Computed values

formula & space group & functional & remark & result \\
\hline
actinium bromide & P6$_{3}$/m, no. 176 & DFT-r2SCAN & - & bulk modulus 27 GPa \\
Rh$_{2}$Rb$_{8}$O$_{9}$ & P$\bar{1}$, no. 2 & DFT-r2SCAN & - & largest atomic moment 1.42 μB; magnetisation 0.00 T; lead of parallel spins over the best other order -63 meV per magnetic atom \\
TbHO & Pnma & DFT-HSE06 & 4f levels left out & theoretical least direct gap 4.63 eV \\
BeCo2O4 & Pnma & r2SCAN+U & - & shear modulus 155 GPa; Young's modulus 386 GPa \\
CuFe$_{2}$Mn$_{2}$ & P4/mmm, no. 123 & DFT-r2SCAN & - & energy of formation 0.01 eV/atom \\
ZrSe$_{4}$ & Cmmm, no. 65 & HSE06+D3 & - & volume 21.6 Å³/atom \\
La2MnC6Sb & R3m & r2SCAN+rVV10 & - & energy of formation -0.32 eV/atom \\
Mg$_{4}$O$_{13}$S$_{3}$ & P$\bar{4}$3m, no. 215 & DFT-r2SCAN & - & net moment 0.00 μB/atom \\